Computed values

- monoclinic hafnium oxide (P21/c), calcium atom occupying a hafnium lattice site neighboring copper in an interstitial position (Ca_Hf–Cu_i), charge 0, spin 1/2, about C1 symmetry, nucleus: O with 1 Cu at 1.90 Å, 2 Hf at 2.05 to 2.13 Å and 1 Ca at 2.32 Å, 1.9 Å from the atom with the most spin: HSE06 isotropic hyperfine interaction with the oxygen-17 nucleus -34.7 MHz, A_dip(¹⁷O) (A∥ = A_iso + 2A_dip) -15.9 MHz, e²qQ/h for ¹⁷O -3.55 MHz, ηQ 0.45, net spin within the atom's Voronoi cell 0.088 electrons, s-orbital spin population in the atom's PAW sphere 0.005 electrons